Calculated properties

Calculations on Cd6ZnSTe6 (Cm) with revPBE (remark: doubtful: it includes the strain energy of another functional's geometry) yield a formation energy of -0.48 eV/atom. With PET-OMat-S (machine-learned potential), we obtain for CdZnTe2 (P3m1) a formation energy of -0.45 eV/atom. With DFT (PBE), we obtain for BeMn2Co5C2 (P4/mbm) a formation energy of -0.01 eV/atom. With DFT (PBEsol), we obtain for In4Sb3As (P-43m) a formation energy of -0.09 eV/atom. With TPSS, we obtain for YScIn2N4 (Pmmm) (remark: doubtful: it includes the strain energy of another functional's geometry) a formation energy of -0.80 eV/atom. With r2SCAN meta-GGA, we obtain for V2TaNbO8 (Imm2) (ferromagnetic order) (remark: doubtful: it includes the strain energy of another functional's geometry) a formation energy of -2.85 eV/atom. Calculations on CdMgTe2 (P3m1) with PET-OMat-S (machine-learned potential) yield a formation energy of -0.67 eV/atom. With SCAN, we obtain for ZrWS3Te (P3m1) (remark: doubtful: it includes the strain energy of another functional's geometry) a formation energy of -0.86 eV/atom.